Calculated properties

LiAgBi2ZrO4Se2 (No. 119); DFT (r2SCAN); volumetric mass density: 7.918 g/cm³; average nearest-neighbor distance ⟨d_NN⟩: 2.415 Å; average nearest-neighbor distance around Li (CN = 8): 2.671 Å; average nearest-neighbor distance around Ag (CN = 8): 2.671 Å
Hf2Sn3S4Se6 (No. 156), neutral V_Hf (next to 6 S), 45 atoms per supercell, pure elements as reference; HSE06+D3(BJ) (remark: doubtful: it includes the strain energy of another functional's geometry); E_f: 9.66 eV
Sb3AsS6, neutral As_Sb (3-fold site) in a sheet, 40 atoms per supercell, pure elements as reference; PET-OMat-S (machine-learned potential); E_f: 0.26 eV
Sr2IrGe (No. 38), (010) facet, 11.8 Å thick; BLYP (remark: doubtful: it includes the strain energy of another functional's geometry); surface energy σ: 0.59 J/m²
SrY4In5 (No. 123), (110) facet, 5.3 Å thick; DFT (r2SCAN); average nearest-neighbor distance ⟨d_NN⟩: 3.236 Å; distance between the top and bottom atomic planes of the slab: 3.237 Å; smallest interatomic separation: 3.162 Å
La3Ni4Ga2 (C2/m); rev-vdW-DF2; DOS near E_F (about ±0.4 eV): 0.810 states/eV per atom
Fe3Ni4 (No. 71); DFT (PBEsol); DOS near E_F (about ±0.2 eV): 0.820 states/eV per atom; spin polarization around the Fermi energy: -49.47 %; isotropic shear modulus μ (Hill approximation): 101.6 GPa; isotropic Young's modulus in the Voigt–Reuss–Hill (VRH) scheme: 262.9 GPa; highest spin magnetic moment among all atomic sites: 2.611 μB; Hill-averaged Poisson ratio: 0.294
Pb2Sn2S3Te (No. 2), (100) facet, 6.9 Å thick; HISS (remark: doubtful: the cells may differ in a second way, such as a distortion that only some of them made, so their differences needn't come from the stated change); computed E_g: 0.31 eV